According to LAK on r2SCAN geometries, an O atom (bonded to 2 Ga and 1 Zn at 1.87 to 1.91 Å) in amorphous InGaZnO4 of low density (4.75 g/cm³) (defect-free, quenched sample 5) (remark: such values missed their lab check; a learned potential made the glass) has a ¹⁷O NMR quadrupolar coupling parameter C_Q of 5.43 MHz.